At the r2SCAN + spin-orbit coupling level, Bi2BaO5 (space group Cmcm) (remark: The undoped crystal's own electrons and holes change the coefficient by 10 μV/K or more up to 10²⁰ per cm³ at 300 K, up to 10²¹ at 600 K and up to 10²¹ at 900 K, and the second set's often at heavier doping and lower temperature too. Those values, of which some even have their sign reversed, hang on the overlap, and on giving electrons and holes the same relaxation time. r2SCAN can close a real gap. HSE06 gives these bands no gap) shows a ratio of electrical conductivity to relaxation time at 300 K without doping of 6.5 ×10¹⁸ per Ω m s, a ratio of electrical conductivity to relaxation time at 600 K without doping of 12 ×10¹⁸ per Ω m s and a ratio of electrical conductivity to relaxation time at 900 K without doping of 18 ×10¹⁸ per Ω m s.